DFT results

Crystal	Symmetry	System	Functional	Remark	Result
orthorhombic GaGeLaNi	Cmcm	-	DFT (LDA)	-	formation enthalpy -0.76 eV atom⁻¹
Cs2NbVO6	P21	-	DFT (r2SCAN)	-	mass per unit volume 4.33 g/cm³; cohesive energy (E$_{coh}$) 5.59 eV atom⁻¹
CsCl-type RhSm	-	no spin	DFT (PBE)	-	formation enthalpy -0.69 eV atom⁻¹
rhombohedral AsS$_3$Tl$_3$	R3m	start: r²SCAN	GW (G₀W₀@r2SCAN)	-	theoretical energy gap 1.82 eV
Si: silicon with 1 Li and 1 H added, and 1 Si removed, in charge state −2, structure 6e6780	-	-	our DFT code (PBEsol)	-	ΔE vs. initial structure -0.02 eV
solid solution of 48 mol% AlN in GaN, Mg-doped at a level of 10^15.2 cm⁻³, grown under hydrogen (10^0 bar, 1180 °C, anion share 1) and thermally annealed at 900 °C	-	-	VASP (PBEsol with hybrid band edges)	hydrogen from H2 or its compound with the anion, whichever gives it the lower chemical potential	acceptor depth 0.860 eV
SrOsSi	P4/nmm	-	DFT (PBE)	-	volume 24.6 A^3/atom
HO-Si-S-Si(NH)-OH dimer structure at a strain of +0.5%	-	-	Quantum ESPRESSO (PBE, equivalent core)	-	oxygen 1s binding-energy shift ΔE$_B$ -0.20 eV; Si 2p XPS shift of the left-hand atom 1.47 eV; 2p core-level shift (CLS) of the right-hand silicon atom 1.56 eV